Calculated properties

At the WC level, the tetragonal MnFe3 (110) surface (P4/mmm, tetragonal) (7.8 Å slab) shows a DOS within ~0.2 eV of EF of 1.184 states/eV per atom, a spin polarisation of the electronic states near the Fermi level of 18.27 % and a maximum local spin moment of 2.432 Bohr magnetons. At the EAM (force field) level, tetragonal Ti2TaMo3 (P4mm, tetragonal) shows a volume per atom of 16.5 A^3/atom. At the HISS level, the orthorhombic Ba2PbF6 (001) surface (Immm, orthorhombic) (6.4 Å slab) shows an ionization energy of 6.66 eV. According to DFT (r2SCAN), Cr substituting for Zn in ZnTa2O6 (P42/mnm) (1 in 4) has an a-axis lattice constant of 4.733 Å, a c of 9.185 Å, a ⟨dNN⟩ (dopant site, 6-fold coordination) of 2.056 Å and a lattice volume change on a per-atom basis of -0.325 %. At the hybrid DFT (HSE06) level, orthorhombic V4NiPd2 (Cmmm, orthorhombic) shows a DOS within ~0.4 eV of EF of 0.701 states/eV per atom, a highest Γ-point phonon frequency of the simulation cell of 387.3 cm⁻¹ and a mixing energy relative to V4Ni3 and V4Pd3 in the P6/mmm structure of -13.18 meV per atom. According to DFT (r2SCAN), Ba2CaCu2ZnO6 (P4/mmm) has a formation energy from the elements of -1.99 eV atom⁻¹. At the hybrid DFT (HSE06) level, tetragonal MnAgZn (P4/nmm, tetragonal) shows a DOS within ~0.4 eV of EF of 0.389 states/eV per atom. At the PBEsol+SOC level, BaFeTeO6 (P312) shows a maximum local spin moment of 1.733 Bohr magnetons and a magnitude of the largest atomic orbital magnetic moment of 0.006 Bohr magnetons.